DFT (r2SCAN) gives a 2D sheet of tetradymite-type Bi2Te2Se (layer count 3) a hole eff. mass (directional harmonic avg.) of 1.158 m0.
DFT (r2SCAN) predicts that LiZnPTe2Se2 (C2) has a hole eff. mass (directional harmonic avg.) of 0.613 m0.
DFT (PBE) predicts that CsPbI2Cl (P4/mmm) has a hole eff. mass (directional harmonic avg.) of 0.172 m0, a highest zone-center phonon frequency of the computed cell of 97.01 cm-1, a polycrystalline shear modulus in the Voigt-Reuss-Hill approximation of 7.81 GPa, an E_Hill of 20.25 GPa, a Voigt-Reuss-Hill Poisson ratio ν_VRH of 0.297 and a v_L (polycrystal) of 2.494 km s⁻¹.
DFT (PBEsol) predicts that a 2D sheet of Al2TeS has a hole eff. mass (directional harmonic avg.) of 0.205 m0.